{"formula": "amorphous SiOC (9 at.% C, no H, modeled as Si42C10O64)", "case": "reaction Si-C + H2S → Si-SH + H-C of one molecule with one Si-C bond, local environment of one typical 1.93 Å bond: 2 O and 2 C around the attacked Si, 4 Si around the leaving C, whose remaining bonds make 108°, 111° and 127° with that bond", "xc": "r2SCAN+rVV10", "remark": "the glass is a bond-switching model; rough, as the saddle's unstable mode wasn't resolved", "ΔZPE‡ relative to the separated gas molecule and glass host [eV]": 0.15}